Calculated properties

Zr2Rh5GaB2 (P4/mbm) by r2SCAN → average imaginary part of the interband relative permittivity (800–2500 nm) 25
Ti₃CoAl₃Si₂ (P6̄2m, No. 189) by r2SCAN → average imaginary part of the interband relative permittivity (800–2500 nm) 31
HfTiMoAl (P4mm, No. 99) by r2SCAN → average imaginary part of the interband relative permittivity (800–2500 nm) 27
Y2IrPdSi4 (Amm2) by r2SCAN → average imaginary part of the interband relative permittivity (800–2500 nm) 29
ScPd5Se (P4/mmm) by r2SCAN → average imaginary part of the interband relative permittivity (800–2500 nm) 29
Ti₅Ru₄In (P4/mmm, No. 123) by r2SCAN → average imaginary part of the interband relative permittivity (800–2500 nm) 40
SrFe4Al8 (I4/mmm) by r2SCAN → average imaginary part of the interband relative permittivity (800–2500 nm) 33
Y₈C₃OS₃ (R3̄m, No. 166) by r2SCAN → average imaginary part of the interband relative permittivity (800–2500 nm) 11
Ag₅Zn₂Al (Pbam, No. 55) by r2SCAN → average imaginary part of the interband relative permittivity (800–2500 nm) 23
La2YInO (P4/mmm) by r²SCAN+rVV10 → average imaginary part of the interband relative permittivity (800–2500 nm) 26
Y₂AgIn₃ (P3m1, No. 156) by r2SCAN → average imaginary part of the interband relative permittivity (800–2500 nm) 22
Fe₃Al₂Si₄ (Cmcm, No. 63) by r2SCAN → average imaginary part of the interband relative permittivity (800–2500 nm) 8.6
CaCrCuAs2 (I-4m2) by r2SCAN → average imaginary part of the interband relative permittivity (800–2500 nm) 14
Hf₇Co₂Bi₂ (Imm2, No. 44) by r2SCAN → average imaginary part of the interband relative permittivity (800–2500 nm) 28
MgNi₈ (I4/mmm, No. 139) by r2SCAN → average imaginary part of the interband relative permittivity (800–2500 nm) 43
YCuSi₃ (P2/m, No. 10) by r2SCAN → average imaginary part of the interband relative permittivity (800–2500 nm) 37
HfTi2Rh5 (Pbam) by r2SCAN → average imaginary part of the interband relative permittivity (800–2500 nm) 44
Sc₂VIr₅B₂ (P4/mbm, No. 127) by r2SCAN → average imaginary part of the interband relative permittivity (800–2500 nm) 20
Pd₁₅PtBi₄ (P4/mmm, No. 123) by r2SCAN → average imaginary part of the interband relative permittivity (800–2500 nm) 59
BaCuZnP2 (C2/m) by r2SCAN → average imaginary part of the interband relative permittivity (800–2500 nm) 7.7
RuAuZn₂ (P4/mmm, No. 123) by r2SCAN → average imaginary part of the interband relative permittivity (800–2500 nm) 28
Y4Co3Ga16 (P4/mmm) by r2SCAN → average imaginary part of the interband relative permittivity (800–2500 nm) 36
Ta₃CoB₇ (Cmcm, No. 63) by r2SCAN → average imaginary part of the interband relative permittivity (800–2500 nm) 49
ZrPdZn₂ (F4̄3m, No. 216) by r2SCAN → average imaginary part of the interband relative permittivity (800–2500 nm) 32